First-principles data

a freestanding (100)-oriented antipolar Pbca HfO₂ thin film with a thickness of 6 cation layers (indexed on a 10.0 × 5.2 × 5.0 Å cell, with 1 × (O replaced by 2 F) on each face per 26 Å² cell) was studied in r2SCAN on r2SCAN+rVV10 geometries (remark: not checked against measurements), where its surface energy (mean of both faces, relative to the crystal and free HF and H2O at 0 K) equals 0.46 J/m2, its energy relative to the bulk monoclinic (P21/c) phase and free HF and H2O at 0 K equals 169.0 meV per cation, its energy of the crystal that it was cut from relative to the bulk monoclinic (P21/c) phase equals 44.1 meV per cation, its energy change from the bare film (per O replaced by 2 F, taking up HF and giving off H2O, negative if favorable) equals -2.717 eV and its magnitude of the difference between its faces' vacuum levels equals 0.00 eV.
Within transition-state theory on HSE06-D3(BJ)//r2SCAN+rVV10, the reaction O-H* + Si2Cl6 → O-Si(SiCl3)Cl2* + HCl at a full inhibitor layer of (dimethylamino)trimethylsilane (bound by SiMe3(NMe2) + H* → SiC3H9* + C2H7N; 0.7 per nm²) on methylated amorphous SiO₂ with 2.8 × 10¹⁴ Si-CH₃/cm² and 1.4 × 10¹⁴ OH/cm² (SiOCH model) (1.45 nm² cell, gas at 10 Pa) (remark: not checked against measurements; one patch of a glass that a learned potential made; the slab may have a lower form; with estimated vibrations) is found to have a log10 of the net rate per site in s⁻¹, ignoring competing reactions (250 °C) of -9.5, a log10 of the net rate per site in s⁻¹, ignoring competing reactions (400 °C) of -7.7 and a log10 of the net rate per site in s⁻¹, ignoring competing reactions (550 °C) of -6.6.
Znᵢ in zinc-blende gallium(III) phosphide (F-43m) (charge +2, no free-carrier scattering, 1e20 defects/cm³) was studied in PBEsol (partly with r2SCAN force constants) + T-matrix and Boltzmann transport (remark: the same calculation in r2SCAN missed its lab check on dopants that give free carriers; the defect's scattering is probably a little low), where its mean phonon-defect scattering rate (0.5 THz) equals 0.014 ns⁻¹, its mean phonon-defect scattering rate (1 THz) equals 0.37 ns⁻¹, its mean phonon-defect scattering rate (1.5 THz) equals 4.8 ns⁻¹, its mean phonon-defect scattering rate (2 THz) equals 76 ns⁻¹ and its mean phonon-defect scattering rate (3 THz) equals 60 ns⁻¹.
Within DFT-LDA, tetragonal P42/nmc ZrO₂ co-doped with La on 6.25% of cation sites and F on 3.12% of anion sites (stress-free, one quasi-random Zr30La2O62F2 cell) (remark: not checked against measurements) is found to have a mean optical permittivity of 5.47.